monoclinic SiCH2Cl3 (space group P2_1/c, monoclinic) by r2SCAN+rVV10 -> Vzz(Si) -5.59 ×10²¹ V/m², Si-site field-gradient asymmetry parameter 0.02, Vzz(C) 1.07 ×10²¹ V/m², C-site field-gradient asymmetry parameter 0.40